Simulation summary

r²SCAN, of the electrons alone, at long wavelengths gives Na₂LiB₃O₆ [C2/c] a n of 1.558 and a birefringence magnitude of 0.115.